DFT results

Crystal, Space group, experiment, Method, Remark, Formation energy [eV per atom]
Ca₂CuO₂Cl₂, #139, -, MACE-MPA-0 (machine-learned potential), -, -2.17
Co₂NiSi₆, #71, -, DFT-PBEsol, -, -0.57
Ba2ZrSnO6, Fm-3m, -, DFT-r2SCAN, -, -3.10
ordered CsMgBr₁.₅I₁.₅, #187, -, BLYP+D3, -, -2.10
NiAs-type NiSe, -, "NiSe (phase not stated): formation enthalpy = -74.9 kJ/mol, or -0.388 eV/atom (298 K)", PW91, -, -0.17
ordered Sc₀.₆₂₅Al₀.₂₅In₀.₁₂₅N, #35, -, DFT-PBEsol, -, -1.53
ordered In₀.₄Al₀.₆As₀.₈P₀.₂, #44, -, DFT-PBEsol, -, -0.35
TiGeSi, #15, -, DFT-r2SCAN, doubtful: it includes the strain energy of another functional's geometry, -0.44